{"compound": "amorphous InGaZnO4 with a low mass density of 5.53 g cm⁻³", "system": "In atom (neighbours O at 2.06, 2.08, 2.10, 2.21 and 2.40 Å; nearest metal Ga at 3.00 Å; 4.39 Å from the defect) at an O vacancy holding one H (charge 0; as H on metal; the missing O was bonded to 2 In and 1 Ga; nearest metals In at 1.9 Å, Ga at 2.0 Å, In at 2.2 Å, Zn at 3.9 Å and Zn at 3.9 Å)", "method": "LAK on r²SCAN geometries", "remark": "a learned potential made the glass; this form is never the stable one in HSE06", "integrated s spin density within the atom's PAW sphere [electrons]": 0.003, "l = 1 projected spin population in the atom's PAW augmentation sphere [electrons]": -0.001, "d-orbital spin population in the atom's PAW sphere [electrons]": 0.001}